According to WC, NiAgPd2In2 (space group P3m1) (on the lattice of NiAgCu2In2) has a computed electronic band gap of 0.0 eV.

According to vdW-DF-cx, K2AlH5 (space group P4/mmm, #123) has an electron effective mass m* of 0.46 m_0.

At the HSE06 level, Hf3Au3Zn3Al2Ga (space group P-1, #2) shows a volume per atom of 17 Å³/atom.

According to PBEsol, Pd6Au5In (space group P2/m, #10) (remark: doubtful: the average over energy may be far from the value at the Fermi level itself, and can even change the other way) has a density of states within about 0.4 eV of the Fermi energy of 0.536 states/eV per atom.

According to EAM (force field), Co4CuAl5 (space group R-3m) (+2% biaxial strain in the (0001) plane) has an energy difference ΔE with respect to the unstrained lattice of 6.796 meV per atom and a mean in-plane normal stress in the tension-positive convention of 3.802 GPa.

At the r2SCAN level, Mn2Hg2SeTe3 (space group Cm, #8) shows a magnetic moment of 1.2 μB/atom.

At the r2SCAN+D3(BJ) level, C10H10Cl2HgN6O2 (space group P-1, #2) (at p = 3 GPa) (remark: without LO-TO splitting) shows a highest Γ-point phonon frequency of 3539 cm⁻¹.

At the LDA level, Mg2BeCd2HgSe6 (space group Pm) shows a direction-averaged hole mass mh (harmonic mean) of 0.255 m_0.

According to r2SCAN, MnCoPd2Ni8 (space group P-1, #2) (under biaxial strain of +2.4% in the (001) plane, other dimensions fixed) has a largest on-site spin moment of 3.894 μ_B, an energy difference ΔE with respect to the unstrained lattice of 17.04 meV per atom and a mean in-plane normal stress in the tension-positive convention of 8.883 GPa.

At the HSE12s level, H4MnO2F2 (space group C2/m, #12) (lattice parameters set to H4CuO2F2 values) shows a computed electronic band gap of 5.2 eV.

According to r2SCAN, Zr2HfPdSi4 (space group Pm, #6) has a density of states within about 0.2 eV of the Fermi energy of 0.462 states/eV per atom.

According to r2SCAN+SOC, Zr4VGe3 (space group I4/mcm, #140) (remark: doubtful: it includes the strain energy of another functional's geometry) has an E_form of -0.8 eV atom⁻¹.

At the r2SCAN+rVV10 level, C19Cr2Fe3O19Sb2 (space group P-1, #2) ([010] axis strained uniaxially by -2%) shows an energy difference ΔE with respect to the unstrained lattice of 0.441 meV per atom and a longitudinal stress in uniaxial tension (+) or compression (−) of -0.461 GPa.

According to MACE-MPA-0 (machine-learned potential), MgSc2Rh (space group P4/mmm) has a wavenumber of the lowest-lying optical phonon at the Brillouin zone centre (negative if imaginary) of 114.0 cm⁻¹.

According to HSE06+D3(BJ), ordered VS0.5Se1.5 (space group Pmm2, #25) has a largest on-site spin moment of 1.318 μ_B.

At the MACE-MPA-0 (machine-learned potential) level, MgCo4In3 (space group P4/mmm, #123) (remark: without LO-TO splitting) shows a highest Γ-point phonon frequency of 273 cm⁻¹.